DFT (r2SCAN) gives monoclinic LiAuF4 [No. 15] a ρ of 6.22 g/cc, a formation energy ΔEcp relative to the most competing phases of 30 meV per atom and an atomisation energy per atom of 3.31 eV atom⁻¹. r²SCAN+rVV10 predicts that triclinic PbPt2I6 [No. 2] has a V/N of 36.7 A^3/atom.